r2SCAN + transition-state theory with a kT/h prefactor gives a host oxygen atom close to the SiO$_{2}$/Si(110) interface (0.6 Å into the amorphous SiO2 from interface 2, total charge +1, reaction: H in a bond of the channel → H on the interface's O) (remark: one path at one site in one model; may include a change elsewhere in the stack; not checked against measurements) a lg(k$_{f}$/s⁻¹), ZPE-corrected, at 125 °C of -3.3, a lg(k$_{f}$/s⁻¹), ZPE-corrected, at 400 °C of 3.6, a log10 k_−1 (k_−1 in s⁻¹, reverse step, ZPE-corrected) at 125 °C of 0.8 and a log10 k_−1 (k_−1 in s⁻¹, reverse step, ZPE-corrected) at 400 °C of 6.0.